| Formula | System | Functional | Remark | Result |
|---|---|---|---|---|
| vacant O site near the interface of orthorhombic-phase HfO2(100) on amorphous SiO2 | 1.9 Å into the amorphous SiO2 from interface 1, at a site bonded to 2 Si, Fermi level at the VBM of orthorhombic HfO2, against O2 molecules | HISS | one site in one model; not checked against measurements | defect formation energy in charge state +1 4.29 eV; defect formation energy in charge state 0 5.26 eV |
| interstitial H near the interface of pseudomorphic Al0.5Ga0.5N on GaN(0001) | 6.3 Å into the Al0.5Ga0.5N from interface 1, the Ga face, (0001), of GaN against Al0.5Ga0.5N, bonded to 1 Ga + 1 N at charge +1, bonded to 1 Al + 2 Ga at charge -1, Fermi level at the VBM of GaN, against H2 molecules | r2SCAN | one site in one model; its depth differs with its charge; not checked against measurements | defect formation energy in charge state +1 -0.19 eV; defect formation energy in charge state -1 4.37 eV |
| adsorbed CH3C on the Al-terminated ZrAl3(110) slab in the D0₂₃ structure | - | rev-vdW-DF2 | this method missed its lab check | ΔE_form (ref. CH4(g) and H2(g)) 1.97 eV |
| O interstitial near the amorphous HfO2/amorphous In3GaZn2O8 interface | interface 1, 5.1 Å into a-HfO2, charge 0: bonded to 2 Hf + 1 O, charge -2: bonded to 3 Hf, E_F at VBM of a-In3GaZn2O8, against gas-phase O2 molecules | HISS | one site in one model; not checked against measurements | defect formation energy in charge state 0 0.65 eV; defect formation energy in charge state -2 3.85 eV |